First-principles data

RbLiZrF6 (P312), on the lattice of RbLiTiF6 | SCAN+rVV10 | computed energy gap: 7.81 eV
ordered Cd0.5Hg0.5O (P63/mmc) | SCAN+rVV10 | formation energy per atom: -0.86 eV/atom
MnFeB2 (Amm2), under biaxial strain of +4.5% in the (001) plane | HSE | density of states within about 0.2 eV of the Fermi energy: 0.269 states/eV per atom | spin polarisation near the Fermi level: -10.42 % | maximum local spin moment: 3.270 Bohr magnetons | strain energy: 43.92 meV per atom | average of the two in-plane principal stresses (tension taken as positive): 16.28 GPa
In3NAs2 (P3m1) | GGA-PBEsol | atomic volume: 23.6 A^3/atom